formula, symmetry, system, functional, remark, isotropic hyperfine parameter a for zirconium-91 [MHz]
monoclinic ZrO2, P21/c, "C on O's site next to N on O's site, charge 0, spin 1/2, on the O site with 4 Zr at a mean 2.21 Å and the O site with 3 Zr at a mean 2.09 Å, about C1 symmetry, nucleus: Zr with 5 O at 2.05 to 2.20 Å, 1 N at 2.11 Å and 1 C at 2.17 Å, 2.11 Å from the atom with the most spin", PBEsol on HSE06 geometries, this charge is never the stable one; the isotropic part is numerically unsure by about 3 MHz; the isotropic part lacks core polarization, 7.25
HfZrO4, Pc, "C on O's site next to C on O's site, polar orthorhombic phase, Hf and Zr in alternate (001) planes, charge +1, spin 1/2, on the O site with 2 Hf and 2 Zr at a mean 2.19 Å and the O site with 2 Hf and 2 Zr at a mean 2.19 Å, about C1 symmetry, nucleus: Zr with 6 O at 1.97 to 2.43 Å and 2 C at 2.28 to 2.32 Å, 2.28 Å from the atom with the most spin", PBEsol on HSE06 geometries, "hardly checked against measurements for such a metal; this charge is never the stable one; much of the isotropic part may be the PAW potential's error; the isotropic part is numerically unsure by about 3 MHz; the orbital term is left out, and may be large; the isotropic part lacks core polarization", 20.4